First-principles data

Calculations on CoFe3B4 [Imm2] with PBE yield a density of states within about 0.4 eV of the Fermi energy of 0.617 states/eV per atom, a spin polarization near the Fermi level of -45.98 % and a maximum local spin moment of 1.516 μB. With LDA, we obtain for YInGeMoS8 [I-4m2] (remark: doubtful) a density of states within about 0.4 eV of the Fermi energy of 0.278 states/eV per atom. With PBE, we obtain for Ta3WO8 [Pmmm] a density of states within about 0.4 eV of the Fermi energy of 0.437 states/eV per atom. With PBEsol, we obtain for Hf4CN2 [Cccm] a density of states within about 0.4 eV of the Fermi energy of 0.475 states/eV per atom and a relative energy vs. I-4m2 ordering of 0.780 meV atom⁻¹. Calculations on Al7Cu3Ir2Ru2 [P4mm] ((100) plane strained biaxially by +1.2%) with PBE yield a density of states within about 0.4 eV of the Fermi energy of 0.280 states/eV per atom and an average in-plane stress (tensile positive) of 3.178 GPa. Calculations on WRuO5 [I4mm] with PBEsol yield a density of states within about 0.4 eV of the Fermi energy of 0.566 states/eV per atom, a spin polarization near the Fermi level of -5.99 % and a maximum local spin moment of 0.331 μB. Calculations on Co7Ti4Ge6 [Im-3m] (under an applied pressure of 1.5 GPa) with r2SCAN yield a density of states within about 0.4 eV of the Fermi energy of 0.533 states/eV per atom. With PBE, we obtain for Co2RuPtSi8 [Pmm2] a density of states within about 0.4 eV of the Fermi energy of 0.397 states/eV per atom. Calculations on SnGeGaSb3Te8 [Pm] (ε_[010] = -2.4%, uniaxial) with PBE+D3(BJ) yield a density of states within about 0.4 eV of the Fermi energy of 0.392 states/eV per atom and a uniaxial tensile stress (negative in compression) of -1.158 GPa. Calculations on VHfSe4 [P21/c] with PBEsol yield a density of states within about 0.4 eV of the Fermi energy of 0.471 states/eV per atom, a spin polarization near the Fermi level of 66.30 % and a maximum local spin moment of 1.161 μB. With TPSS, we obtain for Ga3N2As [P3m1] (remark: doubtful) a density of states within about 0.4 eV of the Fermi energy of 0.128 states/eV per atom. With PW91, we obtain for Ni9PtFe2 [P4/mmm] a density of states within about 0.4 eV of the Fermi energy of 1.045 states/eV per atom, a spin polarization near the Fermi level of -50.72 % and a maximum local spin moment of 2.818 μB. With revTPSS, we obtain for NbFeBa2O6 [P4/mmm] (P4/mmm ordering, 67% unlike pairs) a density of states within about 0.4 eV of the Fermi energy of 0.183 states/eV per atom, a spin polarization near the Fermi level of -49.22 % and a maximum local spin moment of 3.816 μB. With LDA, we obtain for Co3CdN [Pm-3m] (spins ferromagnetic) a density of states within about 0.4 eV of the Fermi energy of 1.150 states/eV per atom, a spin polarization near the Fermi level of -29.47 % and a maximum local spin moment of 0.772 μB. Calculations on NiMnS2 [Imma] with LDA yield a density of states within about 0.4 eV of the Fermi energy of 0.710 states/eV per atom, a spin polarization near the Fermi level of -11.27 %, a maximum local spin moment of 3.040 μB and a relative energy vs. R-3m ordering of -9.181 meV atom⁻¹. With PBE, we obtain for NiCoPt6Si8 [Cm] ((001) plane strained biaxially by +1%) a density of states within about 0.4 eV of the Fermi energy of 0.281 states/eV per atom, a strain energy per atom of 2.646 meV atom⁻¹ and an average in-plane stress (tensile positive) of 2.795 GPa. Calculations on Nb3ZrO8 [C222] with PBEsol yield a density of states within about 0.4 eV of the Fermi energy of 0.380 states/eV per atom. With revPBE, we obtain for Ti3Mo3C4Si2 [P-3m1] a density of states within about 0.4 eV of the Fermi energy of 0.525 states/eV per atom. With rev-vdW-DF2, we obtain for Sn3WS3Se5 [P3m1] a density of states within about 0.4 eV of the Fermi energy of 0.267 states/eV per atom. Calculations on Fe5MnSe6 [P-3m1] with LDA yield a density of states within about 0.4 eV of the Fermi energy of 1.066 states/eV per atom, a spin polarization near the Fermi level of -3.18 % and a maximum local spin moment of 2.445 μB. Calculations on Ta3HfSi4 [Pmma] with PBEsol yield a density of states within about 0.4 eV of the Fermi energy of 0.400 states/eV per atom. With r2SCAN, we obtain for CuRh2O4 [Fd-3m] (+1% biaxial strain in the (001) plane) (remark: doubtful) a density of states within about 0.4 eV of the Fermi energy of 0.558 states/eV per atom and a spin polarization near the Fermi level of -53.44 %. Calculations on Mo3ZrN4 [P-6m2] (P3m1 ordering, 6% unlike pairs) with PBEsol yield a density of states within about 0.4 eV of the Fermi energy of 0.421 states/eV per atom, an isotropic shear modulus μ (Hill approximation) of 215.9 GPa, an aggregate Young's modulus Y (VRH) of 534.1 GPa, a relative energy vs. P-3m1 ordering of 22.17 meV atom⁻¹, a Hill-averaged Poisson ratio of 0.237 and a longitudinal acoustic velocity (polycrystalline average) of 8.452 km s⁻¹. Calculations on TaZr3Hf2N6 [P3m1] ((0001) plane strained biaxially by -1.5%) with PBE yield a density of states within about 0.4 eV of the Fermi energy of 0.302 states/eV per atom, a strain energy per atom of 9.886 meV atom⁻¹ and an average in-plane stress (tensile positive) of -9.002 GPa. Calculations on NbVSe4 [P21/c] (spin polarization neglected) with rev-vdW-DF2 yield a density of states within about 0.4 eV of the Fermi energy of 0.801 states/eV per atom. With SCAN, we obtain for TiCrCN [Cm] ((001) plane strained biaxially by +3.6%) a density of states within about 0.4 eV of the Fermi energy of 0.119 states/eV per atom and a maximum local spin moment of 2.399 μB. Calculations on HgSb [Pbca] with revTPSS yield a density of states within about 0.4 eV of the Fermi energy of 0.144 states/eV per atom. Calculations on GaCuSTe [Amm2] with optB86b-vdW yield a density of states within about 0.4 eV of the Fermi energy of 0.215 states/eV per atom. With PBEsol, we obtain for PdCo5Al6 [C2/m] a density of states within about 0.4 eV of the Fermi energy of 0.515 states/eV per atom, a spin polarization near the Fermi level of 14.91 % and a maximum local spin moment of 0.253 μB. Calculations on Al10MoW [P312] with SCAN yield a density of states within about 0.4 eV of the Fermi energy of 0.180 states/eV per atom. With LDA, we obtain for Ti4GeSi7 [C2] (uniaxial [010] strain of -3.6%, laterally clamped) a density of states within about 0.4 eV of the Fermi energy of 0.347 states/eV per atom. With GFN1-xTB (tight binding), we obtain for ReMo3S8 [P-6m2] (under an applied pressure of 1.5 GPa) (remark: doubtful: it relaxed to a cell whose proportions differ from the given one's by over 8%) a density of states within about 0.4 eV of the Fermi energy of 0.207 states/eV per atom.